crystal; system; functional; remark; result
bare Cu(100); "Mo atom (in C5MoO5; bonded to 5 C, and to 4 Cu of the surface) of reacted Mo(CO)6 (split into C5MoO5 (on Cu) and CO (on Cu)), coverage 0.99 per nm²"; r²SCAN on r²SCAN+rVV10 geometries; other products may be lower; "Bader atomic charge q(Mo) in the electronic ground state 1.23 e; final-state partial charge on Mo from Bader analysis, including the charge of the core hole 0.88 e; ΔN_Bader of the adsorbate (core-hole state minus ground state, overestimates charge transfer) 0.91"
Mo atom dissolved interstitially in amorphous Sc₂O₃; defect charge 0, ensemble average over cells; DFT (r2SCAN); a learned potential made the glass; "Q_Bader(Mo) at the saddle point of the migration path 0.71 e; net spin moment at the migration saddle point 1 μ_B; nearest-neighbor distance of Mo at the transition state of migration 1.97 Å; distortion energy of the amorphous matrix at the saddle point for migration 3.52 eV"